DFT results

Cl on O's site in a stack of amorphous HfO2 between TaN(001) electrodes (2.0 Å from the electrode's outer plane at interface 1, at a site bonded to 3 Hf + 1 Ta, 8.0×10¹³ per cm²) was studied in r²SCAN (remark: one site in one model; not checked against measurements), where its defect formation energy for electrons exchanged with the electrode Fermi level, with respect to Cl₂ and O₂ molecules equals 4.39 eV.

Within r²SCAN, an extra O atom at an interstitial site in an m-HfO₂(010) stack between TiN(001) electrodes that already holds 3.7 more O per nm² (1.7 Å from the outermost atomic plane of the electrode at interface 1, 9.4×10¹³ cm⁻²) (remark: one site in one model; not checked against measurements) is found to have a defect formation energy for electrons exchanged with the electrode Fermi level, with respect to O₂ molecules of -2.32 eV.

the N site occupied by O in a stack of amorphous Al₂O₃ between two TiN(001) contacts (topmost electrode plane facing the oxide at interface 1, 1 Al + 5 Ti ligands, Ns = 8.6×10¹³ cm⁻²) was studied in r²SCAN (remark: one site in one model; includes a wider rearrangement of the stack; not checked against measurements), where its defect formation energy for electrons exchanged with the electrode Fermi level, with respect to O₂ and N₂ molecules equals -1.81 eV.

Within LAK, a Ti vacancy in a stack of orthorhombic Hf0.5Zr0.5O2 between TiN(111) electrodes (in the outermost electrode layer at interface 1, site coordinated by 3 N, 1 O and 1 Zr, areal density 6.3×10¹³ cm⁻²) (remark: one site in one model; the defect moves or rebonds away from this site; includes another atom's leaving its site; includes a wider rearrangement of the stack; far spins add noise; not checked against measurements) is found to have a formation energy at the electrode's Fermi level (against hcp Ti) of 1.18 eV.

Within GGA-PBEsol, interstitial C in a stack of monoclinic ZrO2(010) between TiN(001) electrodes with 5.5 more O per nm² (1.3 Å from the electrode's outer plane at interface 1, 9.2×10¹³ per cm²) (remark: one site in one model; not checked against measurements) is found to have a formation energy at the electrode's Fermi level (against graphite) of 1.60 eV.

interstitial F in a stack of amorphous SiO₂ between Mo(110) electrodes with 1.8 more O per nm² (embedded 2.8 Å in the electrode at interface 1, 8.9×10¹³ cm⁻²) was studied in HSE (remark: one site in one model; includes a wider rearrangement of the stack; not checked against measurements), where its defect formation energy for electrons exchanged with the electrode Fermi level, with respect to F₂ molecules equals 1.35 eV.

H on O's site in a stack of amorphous Al2O3 between Mo(110) electrodes (0.9 Å from the electrode's outer plane at interface 1, at a site bonded to 1 Al + 3 Mo, 8.9×10¹³ per cm²) was studied in GGA-PBEsol (remark: one site in one model; the defect moves or rebonds away from this site; includes a wider rearrangement of the stack; not checked against measurements), where its defect formation energy for electrons exchanged with the electrode Fermi level, with respect to H₂ and O₂ molecules equals 3.20 eV.

Within HSE, a Ti vacancy in a stack of monoclinic HfO2(001) between Ti3AlC(001) electrodes (in the outermost electrode layer at interface 1, site coordinated by 4 Al, 1 C and 1 O, areal density 7.5×10¹³ cm⁻²) (remark: one site in one model; includes another atom's leaving its site; run without spin; a hybrid's energy for a metal is a doubtful reference; not checked against measurements) is found to have a formation energy at the electrode's Fermi level (against hcp Ti) of 2.92 eV.